DFT results

| Formula | Symmetry | Theory | Density [g/cm³] | Energy above competing phases [meV/atom] | Cohesive energy [eV/atom] | States at Fermi level [per eV per atom] |
|---|---|---|---|---|---|---|
| Gd2Mg3Ru | P4/mmm | DFT-r2SCAN | 5.63 | 3 | 3.41 | 0.44 |